Calculations on NH2NH adsorbed on Ru(0001) precovered with 1.9 (MeCp) per nm² (1.59 nm² cell) with rev-vdW-DF2 yield a nearest surface Ru distance from adsorbate N of 2.13 Å, a N-H bond length of the adsorbed species of 1.03 Å and a N–N bond length in the adsorbate of 1.45 Å.